First-principles data

Formula; Symmetry; Case; Method; Remark; Result
the transition state of the gas-phase reaction C6H5NH2 + SiH(NH2)3 → H2 + Si(NH2)3(NHC6H5); -; "singlet path; second reactant: a molecular model of a hydride on nitride; surface modeled: silicon nitride"; ωB97X-D3(BJ); -; "length of the forming Si–N bond 1.90 angstrom; forming-bond Si-N Mayer BO 0.64"
a-HfO2 slab with 6.7 surface OH per nm²; -; TiCl4 adsorbed, 1.19 nm² cell, gas at 10 Pa; transition-state theory on rev-vdW-DF2//r2SCAN+rVV10; "not checked against measurements; includes a surface proton's move; one patch of a glass that a learned potential made; the adsorbed molecule has a nearly broken bond"; common logarithm of the fraction of sites occupied by the intact molecule at equilibrium at 250 °C, disregarding reactions 0.0
bulk α-PbO2-type (Pbcn) TiO2; -; -; LDA on r2SCAN+rVV10 geometries; "not checked against measurements; these methods wrongly put other TiO2 phases below rutile"; relative energy with respect to the bulk rutile phase (P42/mnm) -28.2 meV per cation
clean (0001) surface of ruthenium; -; "reaction Ru(chd)(CO)3 → C9H7O3Ru* + H* (by C-H scission; Ru(chd)(CO)3 = tricarbonyl(1,3-cyclohexadiene)ruthenium), 1.01 nm² cell, gas at 10 Pa"; transition-state theory on rev-vdW-DF2//r2SCAN+rVV10; "this method missed its lab check on sticking probabilities; a lower path may exist; with estimated vibrations"; log10 of the surface reaction rate constant relative to the adsorbed state, k in s⁻¹, T = 250 °C 2.2
OH⁻-mediated Si–O bond scission in aqueous Si(OH)3-OZr(OH)3 (a molecular model of zirconium silicate); -; 3 further explicit waters, etchant at 1 mol/L, associative path; PBE0-D3(BJ)/SMD//B3LYP-D4; "this method missed its lab check; in ωB97M-V/SMD it lies below a neighboring minimum, so is no barrier from that side; includes the metal's uptake of water; the metal may hold too few waters; forms with a further bridge, which can be much lower, were left out"; ΔG of TS2 vs. separated reactants (H transfer, 25 °C) 10.6 kJ mol⁻¹
electron-impact ion-pair formation of Ca⁺ and O⁻ from gas-phase CaO; -; -; B2GP-PLYP-D3(BJ)//ωB97X-D3(BJ); not checked against measurements; reaction threshold energy from thermochemistry at 0 K 8.50 eV
Al-terminated θ-CuAl2(101) with a flat, clean surface; -; cut with its top layer 0.34 Å above the next (Cu) layer, primitive surface cell; r2SCAN meta-GGA; -; relaxation of the surface layer spacing d_12 (positive if it expands) -22.2 %
c-Si; -; interstitial H atom complexed with a substitutional Au atom, charge +1, spin 1/2, about C1 symmetry, nucleus: Si with 4 Si at 2.36 to 2.37 Å, 3.8 Å from the atom with the most spin; PBEsol on HSE06 geometries; -; net spin within the atom's Voronoi cell 0.024 electrons
bulk solid LiF; Fm-3m; etch reaction LiF(s) + NMe3(g) → LiF(NMe3)(g); RPBE//r2SCAN+rVV10; only r2SCAN+rVV10 has a lab check's verdict; overall reaction energy per atom removed 1.63 eV
β-Ga2O3; C2/m; As on the O site, on the O site with 4 Ga neighbours at a mean 2.01 Å, net spin 0 μB at charge +5 and 1 μB at charge +4; HISS; "it has rearranged away from the named sites; the same atoms are lower as another defect; one charge is never the lowest (negative U); an unsure charge correction; from an extrapolated curve; such barriers missed their lab check, and real ones can be far lower"; "classical barrier for electron capture at charge state +5 (configuration-coordinate diagram) 0.02 eV; Marcus activation energy for electron capture by the defect in charge state +5 0.01 eV"
Pca2_1 Hf0.5Zr0.5O2:Ge with 3.12% Ge on the cation sublattice and 3.12% uncompensated O vacancies on the O sublattice; -; stress-free, one quasi-random Zr16Hf15GeO62 cell; HSE06 on r2SCAN+rVV10 geometries; not checked against measurements; theoretical band gap (counting any defect levels) 2.76 eV
free pair of neutral zirconium and ruthenium atoms; -; lowest electronic state found, spin-unrestricted; scalar-relativistic CCSD(T); unlike r2SCAN's; "N↑ − N↓ at 0.5 Å separation 0.00; N↑ − N↓ at 0.7 Å separation 0.00"
gas-phase conversion of Ti(CH3)Cl3 to Ti(SiH3)(CH3)Cl2 via silylation by Si2H6 with release of SiH3Cl; -; -; transition-state theory with Eckart tunneling on ωB97M-V//ωB97X-D3(BJ); not checked against measurements; "log10 of the per-collision reaction probability at 100 °C in the high-pressure limit -29.6; log10 of the per-collision reaction probability at 200 °C in the high-pressure limit -24.6; log10 of the per-collision reaction probability at 300 °C in the high-pressure limit -21.3; log10 of the per-collision reaction probability at 400 °C in the high-pressure limit -18.9"
gaseous GeMe⁺; -; singlet, cation of: methylgermanium; ωB97X-D3(BJ); -; "zero-point energy 0.927 eV; lowest vibrational frequency in the harmonic approximation 532 1/cm; maximum harmonic wavenumber ν̃_max 3107 1/cm"
Cu_Zr in a-Zr41Si11N48; -; mean over sites; PBEsol on r2SCAN geometries; "not checked against measurements; a learned potential made the glass; other atoms move most in some hops; some hops don't start from their lowest state; some hops differ from the host atom's; only 2 sites gave a value; sites were chosen for an easy hop of the host's atom"; excess activation energy of vacancy-mediated hopping over Zr's own (hop barrier difference less vacancy binding) -1.51 eV
cyclo[CH(SiI3)CHCHCHCH]/CsCl-type RuSi(110) (Ru/Si termination); -; -; RPBE//rev-vdW-DF2; the same calculation in rev-vdW-DF2 missed its lab check; "E_ad (negative = bound) 0.04 eV; E_f (vs. HI(g), SiH4(g), CH4(g), H2(g)) 4.92 eV"
gaseous CuO; -; name: copper monoxide; CCSD(T)//ωB97X-D3(BJ); -; IE_ad 9.35 eV
the reaction Ir(acac)3* → Ir(CH3C(O)CHC(CH2)O)(acac)2* + H* on Si-terminated IrSi(011) (axes b < a < c); -; acac: acetylacetonate; RPBE//rev-vdW-DF2; "the barrier may be too low, as DFT didn't follow the whole path; the reactant is unbound in this method, so this means little"; activation energy from the adsorbed reactant 1.58 eV
scission of surface-bound CH3C(O)NC into surface-bound CH3CO and CN on Ir(111); -; -; optB88-vdW//rev-vdW-DF2; the same calculation in rev-vdW-DF2 missed its lab check; activation energy from the adsorbed reactant 1.10 eV
amorphous In-Ga-Zn-O (In:Ga:Zn = 2:1:1); -; O atom (bonded to 2 In, 1 Ga and 1 Zn at 1.88 to 2.29 Å), defect-free, quenched sample 2; HSE06 on r2SCAN geometries; "such values missed their lab check; a learned potential made the glass"; nuclear quadrupole coupling constant C_Q of ¹⁷O 3.00 MHz
second intermediate along the H3PO4-mediated Si–N hydrolysis pathway of an aqueous Si(NHSiH3)2(OH)-NHSiH3 cluster representing Si3N4; -; "3 further explicit waters, etchant at 1 mol/L, associative path; at this point: adduct"; ωB97M-V/SMD//B3LYP-D4; -; "Wiberg bond order between the central Si and the leaving N 0.55; IAO charge on the central Si atom 1.75 e; intrinsic atomic orbital (IAO) charge of the departing nitrogen -0.96 e"
Al3Sc; Pm-3m; free-standing (110) nanofilm (thickness 1.3 nm), 9 atomic layers, both faces Al-terminated; RPBE on rescaled r2SCAN geometries; this method missed its lab check on elements' work functions; WF 4.02 eV
amorphous Al2O3 surface with OH at an areal density of 7.2 nm⁻²; -; "surface Al atom (bonded to 5 O, and to O of the adsorbate; 1.9 Å below the adsorbate-free surface's top heavy atom) beside intact adsorbed HCOOH, coverage 0.90 per nm²"; r2SCAN ΔSCF on r2SCAN+rVV10 geometries; "one small patch, and a learned potential made the glass; the surface is metastable, as it has a lower form; at best metastable, as a reacted form is lower"; "Al 2p3/2 chemical shift referenced to the substrate's own Al 2p3/2 line 0.91 eV; initial-state component of the Al 2p3/2 binding energy shift with respect to the substrate line 0.75 eV; final-state component of the Al 2p3/2 CLS (referenced to the substrate line) 0.16 eV"
amorphous SiCN:H with a hydrogen content of 39 at.% (simulation cell Si36N22C28H54); -; reaction Si-N + HF → Si-F + H-N of one molecule with one Si-N bond, mean over 3 typical bonds; rev-vdW-DF2 on r2SCAN+rVV10 geometries; "the same calculation in r2SCAN+rVV10 missed its lab check on reaction energies; the glass is a bond-switching model; at some sites the attacked bond doesn't fully break"; ΔE_rxn (vs. free molecule + empty glass, negative = favourable) -0.13 eV
Ti; P63/mmc; vacancy-mediated Ag diffusion, on Ti's site, paired with a vacancy of Ti; PBEsol on r2SCAN geometries; not checked against measurements; "migration energy in the (001) plane 0.74 eV; upper bound on the migration barrier for three-dimensional diffusion 0.90 eV; E_saddle,max (solute hops) − E_min (solute–vacancy pair) 0.74 eV; vacancy–solute binding energy, positive for attraction 0.14 eV"
gaseous RhH(PF3)4; -; name: hydridotetrakis(trifluorophosphine)rhodium; ωB97X-D3(BJ); -; "distance between the rhodium and hydrogen atoms 1.593 angstrom; shortest Rh–P bond length (central atom to ligand) 2.204 angstrom; longest Rh–P distance from the central atom to a ligand 2.215 angstrom; smallest angle subtended at rhodium by its hydrogen and phosphorus neighbours 82 °; largest H–Rh–P bond angle 180 °; minimum P-Rh-P angle 98 °"
free pair of neutral magnesium and rhodium atoms; -; lowest electronic state found; scalar-relativistic r2SCAN; -; "HOMO eigenvalue at an interatomic distance of 0.2 Å -4.93 eV; HOMO eigenvalue at an interatomic distance of 0.25 Å -4.83 eV; HOMO eigenvalue at an interatomic distance of 0.3 Å -4.75 eV; HOMO eigenvalue at an interatomic distance of 0.35 Å -4.63 eV; HOMO eigenvalue at an interatomic distance of 0.4 Å -3.88 eV; HOMO eigenvalue at an interatomic distance of 0.45 Å -4.31 eV"
post-reaction complex of the ligand exchange Ta(CH3)3Cl2 + Al(CH3)3 → Ta(CH3)4Cl + Al(CH3)2Cl in the gas phase; -; singlet; r2SCAN-D4//ωB97X-D3(BJ); not checked against measurements; H_rel (298 K, separated reactants as zero) -57.2 kJ mol⁻¹
gas-phase reaction Sn(iPr)(NMe2)3 + HF → SnF(NMe2)3 + C3H8; -; -; transition-state theory on ωB97M-V//PBE0-D3(BJ); "not checked against measurements; the barrier from the reactants' complex may be much higher"; "decadic logarithm of the rate per molecule (s⁻¹) at T = 200 °C with 100 Pa of the co-reactant -7.5; decadic logarithm of the rate per molecule (s⁻¹) at T = 300 °C with 100 Pa of the co-reactant -5.7; decadic logarithm of the rate per molecule (s⁻¹) at T = 400 °C with 100 Pa of the co-reactant -4.4"
clean (111) surface of copper; -; "reaction Ru(EtCp)2 → Ru(EtCp)* + EtCp* (Ru(EtCp)2 = bis(ethylcyclopentadienyl)ruthenium) at a full inhibitor layer of iodoethane (bound by EtI → C2H5* + I*; 2.7 per nm²), less one molecule per cell,, 1.48 nm² cell, gas at 10 Pa"; transition-state theory on rev-vdW-DF2//r2SCAN+rVV10; "not checked against measurements; an unconfirmed saddle; the inhibitors move aside, over an unknown barrier; with estimated vibrations"; "log10 of net reaction events per site per second at 150 °C, disregarding competing reactions -18.0; log10 of net reaction events per site per second at 250 °C, disregarding competing reactions -14.8; log10 of net reaction events per site per second at 350 °C, disregarding competing reactions -13.9"
HfO2 (polar orthorhombic, Pca2_1) co-doped with Y on 3.12% and Sc on 3.12% of cation sites, with charge-compensating vacancies on 1.56% of the O sublattice; -; stress-free, one quasi-random Hf30YScO63 cell; r2SCAN+rVV10; not checked against measurements; "unit-cell dimension a 5.234 angstrom; unit-cell dimension along the b axis 5.029 angstrom; lattice parameter c 5.066 angstrom"
Rh; Fm-3m; aluminum impurity atoms dissolved; PBEsol on r2SCAN geometries; the same calculation in r2SCAN missed its lab check on differences between solutes; equilibrium vacancy-mechanism diffusion activation energy Q, measured from its lowest-energy site 3.94 eV